| Compound | Space group | Functional | Formation energy [eV/atom] |
|---|---|---|---|
| ZnCa | Pm-3m | HSE06 | -0.2 |